Compound  System  Functional  Remark  Initial-state Zn 1s core-level binding energy shift relative to the Zn average in the defect-free film [eV]  Zn 1s binding energy shift in the initial-state approximation, relative to the same atom without the defect [eV]
InGaZnO₄ in the amorphous state  Zn atom (neighbours O at 1.94, 2.00 and 2.00 Å; H at 1.61 Å; nearest metal Ga at 2.81 Å; 1.61 Å from the defect) at an O vacancy with one H 2.2 Å away (charge -1; as H on metal; the missing O was bonded to 1 In, 1 Ga and 1 Zn; the metals nearest to the vacant site are In at 1.6 Å, Ga at 1.7 Å, Zn at 2.5 Å, Zn at 2.7 Å and Ga at 3.7 Å)  r2SCAN  not checked against measurements; a learned potential made the glass; metals trap two of the electrons, and in HSE06 such forms are almost never as stable as charge +1; without the cell's charged background, about 0.2 eV higher per unit of positive charge; with the core hole its sign may differ  0.67  0.23
amorphous Ga-Zn oxide (Ga:Zn = 1:5)  Zn atom (bonded to 4 O; 3.96 Å from the defect) at an O vacancy holding one H (charge -1; as H on metal; the missing O was bonded to 2 Ga and 1 Zn; nearest metals Ga at 1.4 Å, Ga at 1.6 Å, Zn at 1.7 Å, Zn at 3.2 Å and Zn at 3.3 Å)  r2SCAN  not checked against measurements; a learned potential made the glass; it may ionize in a larger cell; metals trap two of the electrons, and in HSE06 such forms are almost never as stable as charge +1; without the cell's charged background, about 0.2 eV higher per unit of positive charge; with the core hole its sign may differ  0.00  -0.03
amorphous In-Ga-Zn oxide (In:Ga:Zn = 1:3:6)  Zn atom (bonded to 5 O; 3.74 Å from the defect) at an O vacancy (charge 0; the missing O was bonded to 1 Ga and 2 Zn; nearest metals Zn at 1.3 Å, Ga at 1.6 Å, Ga at 2.8 Å, Zn at 2.9 Å and Zn at 3.4 Å)  r2SCAN  not checked against measurements; a learned potential made the glass; with the core hole its sign may differ  0.50  0.23
a-Ga-Zn-O (cation ratio Ga:Zn = 1:2)  Zn atom (bonded to 2 O and 2 H; to 3 O without the defect; 1.55 Å from the defect) at an O vacancy holding two H (charge 0; as two H on metals; the missing O was bonded to 4 Zn; nearest metals Zn at 1.6 Å, Zn at 1.8 Å, Zn at 2.3 Å, Zn at 2.6 Å and Zn at 3.4 Å)  r2SCAN  not checked against measurements; a learned potential made the glass; with the core hole its sign may differ  1.13  0.20
In-Ga-Zn oxide (amorphous, 2:1:3 metal atomic ratio)  Zn atom (neighbours O at 1.91, 1.96, 2.02 and 2.11 Å; nearest metal Zn at 2.77 Å; 2.35 Å from the defect) at interstitial H (charge +1; as a hydroxyl; nearest metals Zn at 2.2 Å, Zn at 2.4 Å, Zn at 2.4 Å, Zn at 2.5 Å and Zn at 3.2 Å)  r2SCAN  not checked against measurements; a learned potential made the glass; includes a lasting rearrangement of the glass; without the cell's charged background, about 0.2 eV higher per unit of positive charge; with the core hole its sign may differ  0.53  0.31
a-In-Zn-O (cation ratio In:Zn = 1:5)  Zn atom (bonded to 4 O; 3.90 Å from the defect) at an O vacancy holding one H (charge +1; as H on metal; the missing O was bonded to 4 Zn; nearest metals Zn at 1.9 Å, Zn at 2.0 Å, Zn at 2.1 Å, Zn at 2.1 Å and Zn at 3.5 Å)  r2SCAN  not checked against measurements; a learned potential made the glass; without the cell's charged background, about 0.2 eV higher per unit of positive charge; with the core hole its sign may differ  -0.03  -0.10
a-In-Zn-O (cation ratio In:Zn = 1:1)  Zn atom (bonded to 4 O; 3.99 Å from the defect) at interstitial H (charge -1; as a hydroxyl; nearest metals Zn at 2.4 Å, Zn at 2.5 Å, Zn at 2.6 Å, Zn at 2.8 Å and In at 3.3 Å)  r2SCAN  not checked against measurements; a learned potential made the glass; it may ionize in a larger cell; metals trap two of the electrons, and in HSE06 such forms are almost never as stable as charge +1; without the cell's charged background, about 0.2 eV higher per unit of positive charge; with the core hole its sign may differ  0.30  0.12
a-In-Zn-O (cation ratio In:Zn = 1:2)  Zn atom (bonded to 5 O; 3.55 Å from the defect) at interstitial H (charge -1; as a hydroxyl; nearest metals Zn at 2.2 Å, Zn at 2.4 Å, Zn at 2.5 Å, Zn at 2.5 Å and Zn at 2.6 Å)  r2SCAN  not checked against measurements; a learned potential made the glass; it may ionize in a larger cell; metals trap two of the electrons, and in HSE06 such forms are almost never as stable as charge +1; includes a lasting rearrangement of the glass; without the cell's charged background, about 0.2 eV higher per unit of positive charge; with the core hole its sign may differ  -0.20  0.03